DFT results

According to PBE0-D3(BJ)//ωB97X-D3(BJ), gaseous Mo(CH3N(CH3)NH)Br3 (remark: the singlet is spin-contaminated, so the true gap may be twice this) has an energy of the singlet relative to the triplet of 33.8 kJ/mol.
At the DFT-PBEsol level, tetragonal (P42/nmc) HfO2 with Ho on 6.25% of the cation sites and compensating vacancies on 1.56% of the O sites (stress-free, one quasi-random Hf30Ho2O63 cell) (remark: the same calculation in r2SCAN+rVV10 missed its lab check; linear only in small fields; functionals disagree widely) shows a mean static permittivity (at fixed strain) of 60.3, a lowest principal static permittivity (at fixed strain) of 21.3, a middle principal static permittivity (at fixed strain) of 78.2 and a highest principal static permittivity (at fixed strain) of 81.4.
At the r²SCAN ΔSCF level, an O atom (of a hydroxyl; neighbours In at 2.09 Å (which has 6 O), Zn at 2.12 Å (4 O), In at 2.34 Å (5 O); H at 0.975 Å; 0.98 Å from the defect) at interstitial H (charge -1; as a hydroxyl; nearest metals Zn at 2.4 Å, In at 2.4 Å, Zn at 2.4 Å, In at 2.5 Å and Zn at 2.9 Å) in amorphous multicomponent oxide with In, Ga and Zn cations in a mole ratio of 5:1:6 (remark: a learned potential made the glass; the structure isn't a minimum in HSE06; it may ionize in a larger cell; metals trap two of the electrons, and in HSE06 such forms are almost never as stable as charge +1; without the cell's charged background, about 0.2 eV higher per unit of positive charge) shows a core-level O 1s binding-energy shift (relative to its element's mean in the defect-free film) of 1.37 eV.
According to DFT-r2SCAN, O interstitial close to the Si(001)/Si₄O₅N₂ interface (2.7 Å into the amorphous Si4O5N2 from interface 1, bonded to 1 N + 1 Si at charge 0, bonded to 2 Si at charge -2, Fermi level at the VBM of Si, against O2 molecules) (remark: one site in one model; not checked against measurements) has a formation energy (charge 0) of 0.14 eV and a formation energy (charge -2) of 0.39 eV.